Calculated properties

PBEsol run on Ba2SbCl in R-3m finished: D_calc = 4.709 g/cm³, average nearest-neighbour interatomic distance = 3.368 Å, a-axis length = 4.903 Å, length of lattice vector c = 21.94 Å, mean bond length between the Sb site and its 6 nearest neighbours = 3.367 Å
BEEF-vdW run on ordered Hf0.75Ti0.25C in I4/mmm, tetragonal finished: ΔEf = -0.94 eV/atom
r2SCAN run on Cu2CdSnSe3S in Cm finished: a-axis length = 8.172 Å, cell length b = 8.183 Å, length of lattice vector c = 6.964 Å, D_calc = 5.501 g/cm³, average nearest-neighbour interatomic distance = 2.396 Å, angle β between the conventional lattice vectors a and c = 125.6 degrees
GFN1-xTB (tight binding) run on Si2Ge3C in Imm2, orthorhombic, +1% biaxial strain in the (001) plane, other dimensions held (remark: without LO-TO splitting) finished: ω_max(Γ) = 480 cm^-1